Calculated properties

| Compound | Space group | System | Method | E$_{f}$ [eV] |
|---|---|---|---|---|
| trigonal GaZrAsO$_{6}$ | P312, no. 149 | neutral oxygen monovacancy, O-rich conditions | HSE06 hybrid DFT | 4.06 |
| orthorhombic perovskite LaGaO$_{3}$ | - | neutral oxygen monovacancy, O-rich conditions | HSE06 hybrid DFT | 5.46 |